O vacancy plus F close to the interface between monoclinic-phase HfO2(001) and amorphous SiO2, z = 6.2 Å into amorphous SiO2, with z = 0 at interface 1 | HISS (remark: one site in one model; the same calculation in HSE06 missed its lab check) | +1/-1 transition energy with respect to the valence-band top of monoclinic HfO2: 5.16 eV